Computed values

* DyAl3Cl12 (P3112), (10-10) surface, ending in 2 Cl over 2 Cl (out of DyCl2), 2 Al, 2 Cl, 2 Cl, 2 Cl and Dy2Cl6, from the bulk band edges: hybrid DFT (HSE06) (remark: 4f levels left out) E_vac − E_VBM 9.33 eV
* GdO2(11-1) slab (#12), outermost layer O, subsurface O and Gd, from the bulk band edges: DFT (r2SCAN) E_vac − E_VBM 5.73 eV
* Mg3PdO2(BO3)2(11-1) slab (#12), outermost layer O, subsurface 2 O, from the bulk band edges: DFT (r2SCAN) E_vac − E_VBM 6.85 eV
* CrTiMoO6(100) slab (#102), outermost layer 3 O, subsurface CrTiMo, from the bulk band edges: r²SCAN+U E_vac − E_VBM 6.82 eV
* Rb3Sb2Br9 (P-3m1), (10-12) surface, ending in half a plane of Br over Sb, from the bulk band edges: hybrid DFT (HSE06) E_vac − E_VBM 6.10 eV
* Rb2SrCr2O8(01-18) slab (#166), outermost layer 2 O, subsurface RbO, from the bulk band edges: hybrid DFT (HSE06) E_vac − E_VBM 7.30 eV
* La11Y5O24(110) slab (#5), outermost layer LaO2, subsurface La3O4, from the bulk band edges: hybrid DFT (HSE06) E_vac − E_VBM 4.79 eV
* barium molybdate (BaMoO4) (#12), (010) facet, outermost layer a half layer of O, subsurface Ba, Mo (out of MoO2), 2 O (out of MoO2), a half layer of O and Ba2Mo2O4, from the bulk band edges: DFT (r2SCAN) E_vac − E_VBM 7.26 eV
* Ba7SrTi8O24(100) slab (#107), outermost layer Ba7SrO8, subsurface Ti8O16, from the bulk band edges: DFT (r2SCAN) E_vac − E_VBM 3.03 eV
* Y2CoF8(001) slab (#12), outermost layer a half layer of Co, subsurface F, from the bulk band edges: r²SCAN+U E_vac − E_VBM 7.51 eV
* MgTiN2(100) slab (#141), outermost layer MgTiN2, subsurface MgTiN2, from the bulk band edges: DFT (r2SCAN) E_vac − E_VBM 4.09 eV
* YMnAlO5(100) slab (#55), outermost layer 2 O, subsurface Y, from the bulk band edges: r²SCAN+U E_vac − E_VBM 6.27 eV
* Pb2UTeO8 (P21/c), (001) surface, ending in O over Pb, from the bulk band edges: DFT (r2SCAN) E_vac − E_VBM 6.09 eV
* KPb2Br5 (I4/mcm), (112) surface, ending in half a plane of Br over Br, from the bulk band edges: hybrid DFT (HSE06) E_vac − E_VBM 7.13 eV
* Ba2InAlO5(0001) slab (#194), outermost layer Al, subsurface 3 O, from the bulk band edges: DFT (r2SCAN) E_vac − E_VBM 4.71 eV
* cubic perovskite potassium manganese fluoride(210) slab, outermost layer KF, subsurface MnF2, from the bulk band edges: r²SCAN+U E_vac − E_VBM 4.54 eV